First-principles data

process H2O2 + Ga(NH2)2(NH3)(NHGa(NH2)2(NH3)) → Ga(NH2)2(NH3)(OOH) + Ga(NH2)3(NH3) in the aqueous phase, 1 M undissociated species in pure water, implicit solvent only by PBE0-D3(BJ)/SMD//B3LYP-D4 (remark: checked against only a few measurements) => ΔrG(25 °C) -12.7 kJ/mol
amorphous In-Ga-Zn oxide (In:Ga:Zn = 2:3:1), H atom (neighbours In at 1.77 Å (which has 4 O), Zn at 1.92 Å (4 O); nearest O at 2.61 and 2.74 Å) at an O vacancy holding one H (charge +1; as H on metal; the missing O was bonded to 1 In, 1 Ga and 1 Zn; nearest metals In at 1.7 Å, Zn at 2.1 Å, Ga at 2.4 Å, In at 3.2 Å and In at 3.4 Å) by LAK on r2SCAN geometries (remark: such values missed their lab check, which had only other elements; a learned potential made the glass; includes a lasting rearrangement of the glass) => C_Q (e²qQ/h) of ²H 0.054 MHz, EFG asymmetry parameter η 0.38
O_i in the interfacial region of HfO2 on Si(001), 7.1 Å into the amorphous HfO2 from interface 2, the lower (001) face of Si against HfO2, bonded to 2 Hf + 1 O at charge 0, bonded to 3 Hf at charge -2 by HSE (remark: one site in one model; one charge is only metastable; includes a wider rearrangement of the stack; not converged with the cell's size; its depth differs with its charge; this method missed its lab check; includes rebonding) => configuration-coordinate difference ΔQ between the 0 and -2 charge states 35.2 amu^½ Å
hydrogenated amorphous silicon (a-Si:H) containing 10% hydrogen (H12Si108 supercell), reaction Si-H + NH3 → Si-NH2 + H2 of one molecule with one Si-H bond, at one representative 1.5 Å bond, attacked Si with bond lengths Si–H 1.50 Å and Si–Si 2.35, 2.36 and 2.36 Å, leaving H bonded to 1 Si by PBE0-D3(BJ) on r2SCAN+rVV10 geometries (remark: a learned potential made the glass; the highest of 2 saddles) => calculated Γ-point band gap of the cell at the transition state 2.42 eV